Simulation summary

formula; space group; system; theory; computed smallest direct gap [eV]
InGa2AlP4; Cm; (010) surface, 5.9 Å film; DFT (PBEsol); 1.108